DFT results

HSE12s gives HfRh5 (Cmmm) (+1% biaxial strain in the (001) plane) a volume of 14.5 Å³/atom.
r²SCAN+D4 predicts that BiSeBr (P6_3mc) has a volume of 32.0 Å³/atom.
PBEsol predicts that Fe6NO (R-3) has a volume of 9.8 Å³/atom.
SCAN gives Tl2Cu2STe (Amm2) a volume of 27.1 Å³/atom.
rMS-RPBEl predicts that GaPbBi2 (Fm-3m) has a volume of 28.4 Å³/atom.
PBEsol predicts that SnPbSi6C4Ge4 (Amm2) has a volume of 16.7 Å³/atom.
HSE06 predicts that Y2CuAgSe4 (C2/m) (C2/m order with 100% unlike pairs) has a volume of 24.9 Å³/atom.
r²SCAN gives Lu2SSe2 (Immm) a volume of 26.0 Å³/atom.